Calculated properties

Q: What does rev-vdW-DF2 give for Ru(EtCp)2 adsorbed on Ru(0001) precovered with 5.0 H per nm² (1.59 nm² cell) (remark: the search may have missed a lower arrangement of the layer)?
A: The shortest bond from adsorbate C to surface Ru is 2.32 Å, the shortest bond from adsorbate H to surface Ru is 1.94 Å, the longest C-C bond length within the adsorbate is 1.53 Å, the longest Ru-C bond length within the adsorbate is 2.22 Å and the C-H bond length within the adsorbate is 1.15 Å.